First-principles data

Mg-substituted ZnO in the layered hexagonal phase, kept flat, with Mg at 33.3% cation-site occupancy, epitaxially strained to the (0001) plane of the wurtzite phase at 0% biaxial strain, single Zn₃₂Mg₁₆O₄₈ SQS by LDA (remark: not checked against measurements) → energy above the wurtzite film 211.2 meV per formula unit
N solute at the Σ9 (221)[1-10] STGB in fcc Ir, interstitial solute, 4.51×10¹⁴ atoms/cm² by r²SCAN → closest N-Ir approach 2.06 Å, net atomic charge of the N solute from Bader analysis -0.88 e, dilation normal to the GB plane relative to the clean GB 0.16 Å
prereaction adduct in the vapor-phase silylation RuF₅ + Si₂H₆ → Ru(SiH₃)F₄ + SiH₃F, spin quartet by ωB97X-D3(BJ) → relative entropy at 298 K and 1 bar (vs. separated reactants) -151.8 J/(mol K), d(Ru–H) of the additional bond between the reactants 1.81 Å, MBO of the extra Ru–H bond between the two reactants 0.37, Σq_Hirshfeld (atoms of reactant 1) -0.19 e, spin density summed over the first reactant's atoms 3.01
fcc Rh, molybdenum on a lattice site (MoRh) by r²SCAN (remark: the same calculation in PBEsol missed its lab check) → Ω_rel 1.5 Å³, dE_f/dε for biaxial strain in the (111) plane, tension positive -40 meV/%, strain derivative of the defect formation energy under uniaxial tension along [100] -11 meV/%
amorphous In-Zn oxide (In:Zn = 5:1), In atom (bonded to 4 O at 2.04 to 2.09 Å), defect-free, quenched sample 1 by r²SCAN with semicore states (remark: such values missed their lab check, which had only other elements; a learned potential made the glass) → QCC C_Q for In-115 193 MHz
bare β-Si3N4(0001), surface N atom (bonded to 2 Si, and to C of the adsorbate; 0.3 Å below the adsorbate-free surface's top heavy atom) beside intact adsorbed acetic acid, coverage 0.67 per nm² by r²SCAN on r²SCAN+rVV10 geometries (remark: the surface is metastable, as it has a lower form; at best metastable, as a reacted form is lower) → atoms-in-molecules (AIM) charge on N in the ground state -1.91 e, net Bader charge of the core-ionized nitrogen atom, core-hole charge included -1.52 e
reaction Si2* → 2 Si* on Si-terminated Mo3Si(110) by optB88-vdW//rev-vdW-DF2 (remark: not checked against measurements) → ΔE of reaction with adsorbates at infinite separation -0.02 eV
Mg+Hf co-substituted rocksalt AlN (cation-site fractions: 8.33% Mg, 8.33% Hf), fully relaxed, single Al₄₀Mg₄Hf₄N₄₈ SQS by r²SCAN+rVV10 (remark: this method missed its lab check) → total energy relative to the wurtzite structure 212.2 meV per formula unit